DFT results

an M-phase (P21/c) HfO2 (001) film with 6 layers of metal ions and vacuum on both sides (dopants in the surface cation layer: 1 Ce for Hf in a bare 2×1 cell of 53 Å²) was studied in r2SCAN+rVV10 (remark: not checked against measurements), where its mean effective coordination number of Ce equals 4.3, its mean bond length of Ce equals 2.180 Å, its mean Bader charge of Ce equals 2.36 e and its mean change in the bond vectors far from the dopants equals 0.01 Å.